Calculated properties

r2SCAN+D3(BJ) gives C5H10N2Te2 (C2/c) a volume per atom of 10.7 Å³/atom.